Calculated properties

We ran HSE06+D3 on a nanosheet of orthorhombic AlGaSe3 (Cmc21, No. 36) (layer number N = 1) and found that its mean nearest-neighbor separation is 2.411 Å, its z_max − z_min of the atomic positions is 7.165 Å, its length of lattice vector a is 3.770 Å and its b-axis length is 6.182 Å. When orthorhombic Ga3PAs2(110) (C2221, No. 20) (10.6 Å thick film) is calculated with HISS+SOC (remark: doubtful: it includes the strain energy of another functional's geometry), the specific surface energy is 1.28 J/m^2. We ran DFT-HSE06 on neutral F at an interstitial site (F(i)) in orthorhombic FeSrBaO4 (Cmcm, No. 63) (28-atom host supercell) (remark: doubtful: the cells may differ in a second way, such as a distortion that only some of them made, so their differences needn't come from the stated change) and found that its N(E) within ~0.4 eV of EF is 0.004 states/eV per atom. We ran DFT-r2SCAN on monoclinic Mn2Cu2Rb2Te3S (C2, No. 5) (remark: not the ground state) and found that its net spin moment is 1.00 μB per atom. When the (010) surface of In2Au2Sn (P21/m) (4.7 Å film) is calculated with BEEF-vdW, the WF is 4.40 eV. We ran DFT-r2SCAN on the (110) surface of In2AsSb (I-42d) (11.2 Å film) and found that its ionization potential (IP) is 4.91 eV. When tetragonal ZnCa4Ba (P4/mmm, No. 123) is calculated with PET-OMAD-S (machine-learned potential) (remark: without LO-TO splitting), the top zone-centre optical mode is 168 cm⁻¹. When a neutral vacant In site (VIn) in tetragonal In2AgMnSe4 (I-42m, No. 121) (32-atom host supercell) is calculated with DFT (LDA), the N(E) within ~0.4 eV of EF is 0.177 states/eV per atom, the spin polarization near the Fermi level is -39.91 %, the M_tot per cell is 19.34 Bohr magnetons and the maximum local spin moment is 4.330 Bohr magnetons. When hexagonal PtLuP(11-20) (P-6m2, No. 187) (10.1 Å thick film) is calculated with r2SCAN+SOC, the WF is 4.26 eV. When Al-site Sn (SnAl) in hexagonal AlLa3BeS7 (P63, No. 173) (site fraction 1/4) is calculated with mBEEF, the M_tot per cell is 1 Bohr magnetons and the maximum local spin moment is 0.305 Bohr magnetons. When a nanosheet of monoclinic Sn3HfS4Se4 (Cm, No. 8) (N = 2 layers) is calculated with r2SCAN+rVV10+SOC, the electron affinity (EA) is 5.78 eV. We ran MEAM (force field) on triclinic CoFe7Mn2 (P1, No. 1) and found that its average volume per atom is 11.8 Å3/atom.